Simulation summary

ZrHfO4 [Pc], substitutional carbon on the oxygen site, O site, 1 Hf + 2 Zr neighbours at a mean 2.11 Å, net moment 1 μB at charge +1 and 0 μB at charge 0, metastable form at charge +1 | HSE06 (remark: one charge is never the lowest (negative U); such barriers missed their lab check, and real ones can be far lower) | classical electron capture barrier at charge +1 from the configuration coordinate diagram: 0.73 eV | ΔE_b for e⁻ capture (Marcus), initial charge state +1: 0.53 eV
TiN [Fm-3m], close-packed step with a square microfacet (A-step) on the Ti termination of the (111) surface, monolayer-high step from the (223) vicinal, 12.0 Å wide terraces, unreconstructed, second-lowest-energy termination (PBEsol, μ midway between pure-element limits), nitrogen-rich by 0.33 atoms per period vs crystal and terraces, least-coordinated Ti has 3 neighbours | r²SCAN+rVV10 on rescaled PBEsol geometries (remark: run without spin, though a magnetic state lies lower; such dipoles came out smaller than the few measured ones) | electric dipole moment of one repeat length of step (positive for work function change ΔΦ < 0): 0.500 D
reaction Ru(CH2CHCH2)2(cod)* → Ru(CH2CHCH2)(CH2CCH2)(cod)* + H* on Ru(0001) precovered with 10.1 H per nm², 1.59 nm² cell, cod: 1,5-cyclooctadiene | rev-vdW-DF2 (remark: this method missed its lab check on clean surfaces' barriers; the search may have missed a lower arrangement of the layer; any barrier to entering the layer is left out) | E_TS relative to the gas-phase reactant: -0.42 eV
fluorinated monoclinic ZrO2(001), with 7.5 bridging F per nm², after replacing 0.9 O per nm² by 2 F each, 1.07 nm² cell | HSE06//r²SCAN+rVV10 (remark: a rebuilt layer, which a real surface needn't reach) | VBM of the upper half of the slab vs. vacuum: -9.30 eV | lowest empty level of the top half of the slab, measured from vacuum: -3.69 eV
wurtzite GaN [P63mc], Mn on Ga's site next to interstitial H, net spin 4 μB at charge +1 and 5 μB at charge 0 | HISS (remark: such values missed their lab check) | Franck–Condon relaxation energy in charge state +1 after a vertical transition from charge state 0: 0.74 eV | S_HR in charge state +1, from the geometry of charge state 0: 15 | energy of the effective phonon mode at charge +1, 1D configuration coordinate for the +1/0 transition: 44 meV | Franck–Condon relaxation energy in charge state 0 after a vertical transition from charge state +1: 0.85 eV | S_HR in charge state 0, from the geometry of charge state +1: 18 | energy of the effective phonon mode at charge 0, 1D configuration coordinate for the +1/0 transition: 44 meV
vapor-phase conversion of MoO2I2 and BCl3 into MoO2ClI and BCl2I by exchange of ligands | PBE0-D3(BJ)//ωB97X-D3(BJ) (remark: not checked against measurements; a lower saddle may exist) | TS enthalpy at 298 K relative to separated reactants (singlet pathway, step 1 of 2): 33.4 kJ/mol
non-crystalline Si3N4 with surface concentrations [NH2] = 4.3 nm⁻² and [NH] = 4.3 nm⁻², etch step (*N)2(*NH)SiF + HCl(g) → (*N)(*NH)SiClF + *NH (HCl breaking the Si-N back bond (to *N)), reacting Si: initial d(Si-F) = 1.61 Å, d(Si-N) = 1.70, 1.78, 1.82 Å, 1.78 Å bond broken, 1.16 nm² supercell | HSE06-D3(BJ)//r²SCAN+rVV10 (remark: its edge-sharing tetrahedra may be unusually reactive; one patch of a glass that a learned potential made; one site of one small amorphous model; the surface is metastable, as it has a lower form) | calculated electronic gap of the thin slab model with surface-bound products, counting surface states: 4.62 eV
reactant complex of the gas-phase abstraction Ta((CH3)3CN)(N(CH3)2)3 + CH3 → Ta((CH3)3CN)(CH3NCH2)(N(CH3)2)2 + CH4, doublet spin state | ωB97X-D3(BJ) | S − ΣS(free reactants) at 298 K, 1 bar: -90.5 J/(mol K) | Hirshfeld fragment charge (first reactant): -0.01 e | total spin population on the atoms of the first reactant: 0.04
amorphous HfO2 sandwiched between TiN(001) electrodes with 5.2 additional O atoms/nm², Ti atom (bonded to 5 N at 2.00 to 2.13 Å and 1 F at 2.17 Å; bonded to the added F; 4.1 Å into the electrode from the electrode's other outer plane) at interstitial F (2.3 Å into the electrode from the electrode's outer plane) in a stack | PBEsol ΔSCF on r²SCAN geometries (remark: atoms' shifts narrowly missed their lab check; one small model of the interface; the stack has a lower, rebuilt form; includes a wider rearrangement of the stack; atoms move off their sites; a lower structure may be missing) | Ti 2p core-level shift relative to the same atom in the defect-free structure: -0.09 eV | Ti 2p ΔBE, initial-state part (with defect minus without, same atom): -0.07 eV | Ti 2p chemical shift due to final-state effects, relative to the same atom in the defect-free system: -0.02 eV
zircon-type HfSiO4, complex formed by a hydrogen interstitial defect and substitutional aluminum on the silicon site, charge -1, spin 1/2, about C1 symmetry, nucleus: Si with 4 O at 1.63 to 1.64 Å, 1.95 Å from the atom with the most spin | PBEsol on HSE06 geometries (remark: this charge is never the stable one) | net unpaired spin inside the atomic Voronoi polyhedron: 0.008 electrons
fcc Rh Σ3(112)[1-10] symmetrical tilt grain boundary with Pd solute, solute concentration at the boundary of 1 atom/0.71 nm² | PBEsol (remark: the same calculation in r2SCAN missed its lab check) | min E_seg vs. substitutional solute in bulk Rh (E_seg < 0: segregation favored): -0.18 eV
ZrO2 (polar orthorhombic, No. 29) doped with La on 6.25% of cation sites and H on 3.12% of anion sites, zero stress, single Zr30La2O62H2 SQS, homogeneous polarization switching via Pbcm, O ions crossing the cation planes | PBEsol (remark: the same calculation in r2SCAN+rVV10 missed its lab check; real films switch at far lower fields) | intrinsic switching field from the maximum slope of the energy path, forward: 14.2 MV/cm | E_c,int from the path's maximum slope, backward direction: 14.2 MV/cm
zinc-blende GaSb, substitutional vanadium on the gallium site | HSE06 | shortest V–Sb separation, defect charge -1: 2.66 Å | vanadium displacement from the lattice site in the -1 charge state: 0.11 Å
MoAl5 [R-3c], complex formed by a molybdenum-site vacancy and a nitrogen interstitial defect | PBEsol + defect scattering theory (remark: not checked against measurements; probably only metastable against splitting into two defects) | Tr(Δρ_0)/(3c) (c → 0): 84.4 μΩ cm per at.%
a single W adatom on Cu(111) with Ag in a quarter of its top layer | RPBE (remark: the same calculation in r2SCAN+rVV10 missed its lab check on metal adatoms; the added element's arrangement is assumed) | E_b of the adatom relative to the free atom (negative = bound): -2.826 eV
N2 adsorbed on Mo(110) already carrying 2.7 CH2CHCH2 adsorbates per square nanometre, lateral cell area: 1.12 nm² | rev-vdW-DF2 (remark: this method missed its lab check on clean surfaces) | ΔE_ads (negative for stable adsorption): -1.67 eV | change in adsorbate binding energy from the clean surface (positive = weakened, negative = strengthened): -0.07 eV